Li₂CaAl₂Ge₂ in R3̄m, #166 by DFT (r2SCAN) -> mean Bader charge on lithium atoms 0.85 e, mean Bader charge on calcium atoms 1.41 e, mean Bader charge on aluminum atoms 0.82 e, mean Bader charge on germanium atoms -2.37 e